We ran HISS on a stack of pseudomorphic Si0.5Ge0.5 on Si(001) (interface 1) (remark: the same calculation in HSE06 missed its lab check) and found that its valence band offset (VBM of Si0.5Ge0.5 less that of Si) is 0.55 eV.

When the transition state of boron in-diffusion at the Al–Sc-terminated Al3Sc(111) surface (1.1 B atoms/nm², between its most stable site on the surface and that up to 2.15 Å deep) is calculated with rev-vdW-DF2, the height of B above the clean surface's top atoms is -0.85 Å, the distance from B to the nearest Al is 2.10 Å, the distance from B to the nearest Sc is 2.35 Å and the Bader charge of B is -2.05 e.

When the Cu(111)/double-layer graphene coincidence interface containing Co (one solute atom per 0.66 nm², matched at 12:13 surface cells, rotated by 16.1°, graphene strained by -1.5% and -1.5%) is calculated with RPBE+D4 (remark: the same calculation in r2SCAN missed its lab check; an idealized interface, with no sites tried inside the graphene), the Rice-Wang change in the work of separation per solute atom (negative if embrittling) (solute on the graphene fracture surface) is 4.03 eV.

When Ni migration by the vacancy mechanism in Ta4N3 (I4/mmm) (an ordered alloy, on Ta's site, paired with a vacancy of Ta) is calculated with r²SCAN (remark: not checked against measurements), the solute-vacancy binding energy (positive if they attract) is 0.42 eV.

When wurtzite GaN with 8.33% Mg on the cation sublattice and 8.33% O on the anion sublattice (stress-free, one quasi-random Ga44Mg4N44O4 cell) is calculated with r²SCAN+rVV10 (remark: not checked against measurements), the lattice constant a is 3.188 Å and the lattice constant c is 5.179 Å.

We ran r²SCAN on a Ga atom (bonded to 4 O; 3.80 Å from the defect) at an O vacancy (charge +2; the missing O was bonded to 1 In, 2 Ga and 1 Zn; nearest metals Ga at 2.1 Å, Ga at 2.2 Å, In at 2.5 Å, Zn at 2.8 Å and Ga at 3.7 Å) in InGaZnO4 (amorphous, low density, 5.53 g/cm³) (remark: such values missed their lab check; a learned potential made the glass) and found that its quadrupole coupling C_Q of ⁷¹Ga is -20.5 MHz and its field-gradient asymmetry η is 0.87.

We ran binary-encounter-Bethe (BEB) theory on Hartree-Fock orbitals with an ωB97M-V threshold on gaseous FeF(CO) (name: carbonylfluoroiron) (remark: not checked against measurements; its ionization threshold is unsure; Hartree-Fock's electronic state may differ from DFT's) and found that its total electron-impact ionization cross section at 70 eV is 6.10 Å², its total electron-impact ionization cross section at 100 eV is 6.44 Å², its total electron-impact ionization cross section at 200 eV is 5.87 Å², its total electron-impact ionization cross section at 500 eV is 3.92 Å² and its total electron-impact ionization cross section at 1000 eV is 2.52 Å².

We ran rev-vdW-DF2 on an ordered monolayer of the alkyne C12H5F17 (R-C≡CH → RCC* + ½ H2, R = 1H,1H,2H,2H-perfluorodecyl) on adsorbate-free Cu(111) surface (3.04 molecules per nm², 1 per cell) (remark: this kind of calculation missed its lab check; such tilts were far too large) and found that its tilt of the tails from the surface normal is 45 degrees.

We ran r²SCAN on an interstitial nickel atom in anatase titanium(IV) oxide and found that its distance from the Ni atom to its nearest neighbour, O (charge +3) is 1.79 Å.

We ran r²SCAN on an O atom (bonded to 3 In and 1 Zn; 2.82 Å from the defect) at interstitial H (charge +1; as a hydroxyl; nearest metals Zn at 2.3 Å, Ga at 2.4 Å, Zn at 2.7 Å, In at 2.8 Å and Ga at 2.9 Å) in amorphous In-Ga-Zn-O (In:Ga:Zn = 3:1:2) (remark: such values missed their lab check; a learned potential made the glass) and found that its quadrupole coupling C_Q of ¹⁷O is 1.35 MHz and its field-gradient asymmetry η is 0.70.

When the model's 46 O atoms bonded to three Hf in the monoclinic HfO2(010) in a stack of MIM structure with a monoclinic HfO2(010) dielectric and TiN(001) electrodes is calculated with PBEsol on r²SCAN geometries (remark: atoms' shifts narrowly missed their lab check; one small model of the interface; the stack has a lower, rebuilt form; the shift's zero is unsure by a few tenths of an eV), the mean initial-state O 1s binding-energy shift (relative to the mean line 3 to 5.5 Å from the metal in the monoclinic HfO2(010)) is 0.04 eV, the lowest initial-state O 1s binding-energy shift (relative to the mean line 3 to 5.5 Å from the metal in the monoclinic HfO2(010)) is -0.24 eV and the highest initial-state O 1s binding-energy shift (relative to the mean line 3 to 5.5 Å from the metal in the monoclinic HfO2(010)) is 0.32 eV.

When Si on N's site next to Ti on Si's site in beta-Si3N4 (P63/m) (charge +3, Cs symmetry) is calculated with HSE06 at r²SCAN's lattice, the mean distance from Si to 3 N neighbours (for the defect's Si) is 1.711 Å.

We ran HSE on an interstitial hydrogen atom paired with an iron-on-gallium substitution in gallium mononitride (charge +1, spin 5/2, about C3v symmetry, nucleus: Ga with 4 N at 1.90 to 2.01 Å and 1 Fe at 2.65 Å, 2.65 Å from the atom with the most spin, mean of 3 alike) (remark: the sign means little, as η is near 1) and found that its quadrupole coupling eQVzz/h of ⁶⁹Ga is -24.8 MHz and its field-gradient asymmetry η is 0.99.

When a C atom (bonded to H and 2 C, and to 2 Ru of the surface; one of 2 alike) of intact adsorbed Pt(MeCp)Me3 on bare Ru(0001) slab (coverage 0.99 per nm²) is calculated with RPBE ΔSCF on r²SCAN+rVV10 geometries (remark: not checked against measurements; partly dissociated, with a bond stretched by over 18%; at best metastable, as a reacted form is lower), the core-level C 1s binding-energy shift (relative to C bonded to H, 2 C and Pt in gaseous Pt(MeCp)Me3, 1.43, 1.43 and 2.33 Å from its heavy neighbours, after adding the adsorbate-free surface's work function) is -0.49 eV.

When MgO in the rock-salt structure with Be occupying 2 of the 16 Mg sites in the cell (one quasi-random cell, (001) film clamped to the lattice of NbN, space group P1) is calculated with GGA-PBEsol (remark: not checked against measurements), the lowest zone-center optical phonon (32-atom cell, no LO-TO splitting) is 148 cm-1 and the highest zone-center optical phonon (32-atom cell, no LO-TO splitting) is 871 cm-1.

We ran rev-vdW-DF2//r²SCAN+rVV10 on the reaction SiH2Cl2(g) → SiHCl2* + H* (dissociative adsorption) at two bonded surface atoms (bare Ge and bare Ge) on hydrogen-passivated germanium (110) surface outside the reaction site (1.36 nm² cell) (remark: not checked against measurements) and found that its adsorption energy before reaction (negative if bound) is -0.34 eV and its reaction energy (from the separated reactants to the product) is -1.32 eV.